## CoRh3Zn4 in Im-3m
r2SCAN meta-GGA results
V/N: 13.2 Å3/atom

## Co8Cu9Se16 in I-42m
r2SCAN meta-GGA results
V/N: 20.2 Å3/atom

## Ta2Mo2O11 in R-3m
r2SCAN+rVV10 results
V/N: 15.2 Å3/atom

## ScSi3 in Pmma
r2SCAN meta-GGA results
V/N: 19.1 Å3/atom

## La3P5Ti in P6_3/mcm
r2SCAN meta-GGA results
V/N: 21.5 Å3/atom

## Mg3P4W in Pmn2_1
r2SCAN+rVV10 results
V/N: 23.6 Å3/atom

## Bi2IrVTe6 in P-1
r2SCAN+rVV10 results
V/N: 29.5 Å3/atom

## Al2AuS5Ti in Pc
r2SCAN+rVV10 results
V/N: 19.2 Å3/atom